Task: estimate the r²SCAN result for Nb3In (space group P4/mmm).
Answer: mean net atomic charge of Nb from Bader analysis 0.22 e and mean net atomic charge of In from Bader analysis -0.65 e

Q: What does r²SCAN give for ZnScInS4 (space group Imma)?
A: The mean net atomic charge of Zn from Bader analysis is 1.02 e, the mean net atomic charge of Sc from Bader analysis is 1.90 e, the mean net atomic charge of In from Bader analysis is 1.47 e and the mean net atomic charge of S from Bader analysis is -1.10 e.

Q: What does r²SCAN give for Ca2LaMg5 (space group I4/mmm)?
A: The mean net atomic charge of Ca from Bader analysis is 1.20 e, the mean net atomic charge of La from Bader analysis is 0.37 e and the mean net atomic charge of Mg from Bader analysis is -0.56 e.

Q: What does r²SCAN give for Zn3InGaO6 (space group R3m)?
A: The mean net atomic charge of Zn from Bader analysis is 1.30 e, the mean net atomic charge of In from Bader analysis is 1.95 e, the mean net atomic charge of Ga from Bader analysis is 1.97 e and the mean net atomic charge of O from Bader analysis is -1.30 e.

Task: estimate the r²SCAN+rVV10 result for Rb4ZnSb2 (space group R-3m).
Answer: mean net atomic charge of Rb from Bader analysis 0.73 e, mean net atomic charge of Zn from Bader analysis -0.13 e and mean net atomic charge of Sb from Bader analysis -1.40 e

Q: What does r²SCAN give for Y2Ag2Ge3 (space group Cmcm)?
A: The mean net atomic charge of Y from Bader analysis is 1.66 e, the mean net atomic charge of Ag from Bader analysis is -0.38 e and the mean net atomic charge of Ge from Bader analysis is -0.85 e.

Q: What does r²SCAN+U give for CsV(SO4)2 (space group P-3)?
A: The mean net atomic charge of Cs from Bader analysis is 0.93 e, the mean net atomic charge of V from Bader analysis is 2.09 e, the mean net atomic charge of S from Bader analysis is 4.11 e and the mean net atomic charge of O from Bader analysis is -1.40 e.

Task: estimate the r²SCAN result for Ag4Ru6O19 (space group I23).
Answer: mean net atomic charge of Ag from Bader analysis 0.92 e, mean net atomic charge of Ru from Bader analysis 2.16 e and mean net atomic charge of O from Bader analysis -0.88 e

Task: estimate the r²SCAN result for CsNS2O4F2 (space group P21/c).
Answer: mean net atomic charge of Cs from Bader analysis 0.95 e, mean net atomic charge of N from Bader analysis -1.76 e, mean net atomic charge of S from Bader analysis 3.88 e, mean net atomic charge of O from Bader analysis -1.38 e and mean net atomic charge of F from Bader analysis -0.72 e

Task: estimate the r²SCAN result for AlMo4S8 (space group R3m).
Answer: mean net atomic charge of Al from Bader analysis 2.33 e, mean net atomic charge of Mo from Bader analysis 1.28 e and mean net atomic charge of S from Bader analysis -0.93 e

Task: estimate the r²SCAN result for Hf2Fe3Si (space group P63/mmc).
Answer: mean net atomic charge of Hf from Bader analysis 1.38 e, mean net atomic charge of Fe from Bader analysis -0.60 e and mean net atomic charge of Si from Bader analysis -0.94 e

Task: estimate the r²SCAN result for SrLa2Ag2 (space group Cmcm).
Answer: mean net atomic charge of Sr from Bader analysis 1.24 e, mean net atomic charge of La from Bader analysis 0.75 e and mean net atomic charge of Ag from Bader analysis -1.37 e

Q: What does r²SCAN give for V2IrPd5 (space group Amm2)?
A: The mean net atomic charge of V from Bader analysis is 1.31 e, the mean net atomic charge of Ir from Bader analysis is -0.71 e and the mean net atomic charge of Pd from Bader analysis is -0.38 e.

Q: What does r²SCAN give for Ba2LaAg (space group P4mm)?
A: The mean net atomic charge of Ba from Bader analysis is 0.54 e, the mean net atomic charge of La from Bader analysis is 0.47 e and the mean net atomic charge of Ag from Bader analysis is -1.55 e.

Task: estimate the r²SCAN result for ScMgZn11 (space group C2/m).
Answer: mean net atomic charge of Sc from Bader analysis 1.51 e, mean net atomic charge of Mg from Bader analysis 1.55 e and mean net atomic charge of Zn from Bader analysis -0.28 e

Q: What does r²SCAN give for Mn2FeAl (space group Pmmm)?
A: The mean net atomic charge of Mn from Bader analysis is -0.13 e, the mean net atomic charge of Fe from Bader analysis is -0.58 e and the mean net atomic charge of Al from Bader analysis is 0.84 e.

Task: estimate the r²SCAN result for La8RhZn2 (space group C2/m).
Answer: mean net atomic charge of La from Bader analysis 0.67 e, mean net atomic charge of Rh from Bader analysis -2.16 e and mean net atomic charge of Zn from Bader analysis -1.60 e

Q: What does r²SCAN+rVV10 give for CsCeSeF2 (space group Cmcm)?
A: The mean net atomic charge of Cs from Bader analysis is 0.89 e, the mean net atomic charge of Ce from Bader analysis is 2.01 e, the mean net atomic charge of Se from Bader analysis is -1.29 e and the mean net atomic charge of F from Bader analysis is -0.80 e.

Task: estimate the r²SCAN result for Ca2Ru2O7 (space group Fd-3m).
Answer: mean net atomic charge of Ca from Bader analysis 1.60 e, mean net atomic charge of Ru from Bader analysis 2.18 e and mean net atomic charge of O from Bader analysis -1.08 e

Task: estimate the r²SCAN result for Y4ZrRh5 (space group P4/mmm).
Answer: mean net atomic charge of Y from Bader analysis 1.61 e, mean net atomic charge of Zr from Bader analysis 1.65 e and mean net atomic charge of Rh from Bader analysis -1.62 e

Q: What does r²SCAN give for La3ScP5 (space group P63/mcm)?
A: The mean net atomic charge of La from Bader analysis is 1.65 e, the mean net atomic charge of Sc from Bader analysis is 1.60 e and the mean net atomic charge of P from Bader analysis is -1.31 e.

Task: estimate the r²SCAN+rVV10 result for Rb2CuVS4 (space group Fddd).
Answer: mean net atomic charge of Rb from Bader analysis 0.83 e, mean net atomic charge of Cu from Bader analysis 0.52 e, mean net atomic charge of V from Bader analysis 1.57 e and mean net atomic charge of S from Bader analysis -0.94 e

Q: What does r²SCAN give for La2Pt4Sn3Sb (space group P-4m2)?
A: The mean net atomic charge of La from Bader analysis is 1.65 e, the mean net atomic charge of Pt from Bader analysis is -1.28 e, the mean net atomic charge of Sn from Bader analysis is 0.51 e and the mean net atomic charge of Sb from Bader analysis is 0.30 e.

Q: What does r²SCAN give for Ca2Pt7ZnP3 (space group I-4m2)?
A: The mean net atomic charge of Ca from Bader analysis is 1.44 e, the mean net atomic charge of Pt from Bader analysis is -0.49 e, the mean net atomic charge of Zn from Bader analysis is 0.79 e and the mean net atomic charge of P from Bader analysis is -0.09 e.